DFT results

## interstitial O near SiO2 on polar GaN faces, 5.1 Å into the GaN from interface 2, the N face, (000-1), of GaN against SiO2, bonded to 4 Ga at charge +2, bonded to 3 Ga at charge -2
DFT-HSE06 results
remark: one site in one model; shallow levels aren't counted; includes a wider rearrangement of the stack; the defect moves or rebonds away from this site
stable charge with the Fermi level at the VBM of GaN: 2 e
stable charge with the Fermi level at the CBM of GaN: -2 e

## N dangling bond (backed by two Si) with Se in place of the N near the interface of Si3N4 on the polar faces of GaN, 2.5 Å into the amorphous Si3N4 from interface 2, the N face, (000-1), of GaN against Si3N4
HISS results
remark: one site in one model; shallow levels aren't counted
stable charge with the Fermi level at the VBM of GaN: 2 e
stable charge with the Fermi level at the CBM of GaN: 0.00 e